Computed values

NaCa14B5N15 (space group P4/m); r²SCAN; volume per atom: 14.5 Å³ per atom
LiLa2TaO6 (space group P21/c); r²SCAN; volumetric mass density: 7.21 g/cm³; energy relative to the most stable decomposition products: 3 meV atom⁻¹; energy of cohesion: 6.84 eV per atom
Hf₂GeO₆ (space group C2/c, monoclinic); derived from HSE06, and from the study of self-trapping (r2SCAN, with the carrier's self-interaction removed), with any spin-orbit correction; calculated bandgap with any SOC correction, minus the depth of the electron polaron level: 3.55 eV
Nb₂CSe₂ (space group P6₃mc, hexagonal); r2SCAN+rVV10; volume per atom: 17.3 Å³ per atom
CoBa₃O₅ (space group I4/mcm, tetragonal); r2SCAN+U; magnetic moment: 0.00 μB per atom
Ba₂P₂S₆ (space group P-1, triclinic); r2SCAN+rVV10; formation energy per atom: -1.39 eV per atom
CsKLa2Mg8Al8N16 (space group I4/m), no spin; r²SCAN; formation energy per atom: -1.23 eV per atom
TiPuTh₃N₅ (space group Imm2, orthorhombic); r²SCAN (remark: the magnetic order is undecided); maximum local magnetic moment: 4.29 μ_B; μ_0M_s: 0.00 T; abs((N_↑ − N_↓)/(N_↑ + N_↓)) at EF: 0.00 %; E(lowest non-FM order) − E(FM): -4 meV per magnetic atom
Al₅Cu₂PtNi₂ (space group R-3m, rhombohedral); r²SCAN; magnetic moment: 0.00 μB per atom
Sr₃As₂S₆(11-20) (space group R3c, rhombohedral), against: CdTe; r2SCAN+rVV10; ionization potential (semilocal DFT): 5.35 eV; EA (semi-local DFT): 3.01 eV
Pt₇Sc₁₆Ge₈ (space group Pm, monoclinic); r²SCAN; formation energy per atom: -1.08 eV per atom
Ni₁₀Co₂Hf₅ (space group Imm2, orthorhombic); r²SCAN; volumetric mass density: 11.29 g/cm³; energy relative to the most stable decomposition products: 139 meV atom⁻¹; energy of cohesion: 5.50 eV per atom; electronic density of states at the Fermi level N(EF): 0.69 per eV per atom
HfO2 (space group P42/nmc); r²SCAN; volumetric mass density: 10.50 g/cm³; energy of cohesion: 7.77 eV per atom [experiment: HfO2 (phase not stated): cohesive energy 7.815 eV per atom (heats of formation); HfO2 (tetragonal, P42/nmc): density 10 g/cm³ (high-temperature form)]
ZrTmNaSe₄ (space group P2/c, monoclinic); r2SCAN+rVV10; volumetric mass density: 5.42 g/cm³; energy relative to the most stable decomposition products: 26 meV atom⁻¹
SiAs2Se4 (space group P42/m), (111) surface; r2SCAN+rVV10; surface energy per unit area: 0.37 J m⁻²
TaAlRbO₃F₃ (space group Ima2, orthorhombic); r²SCAN; magnetic moment: 0.00 μB per atom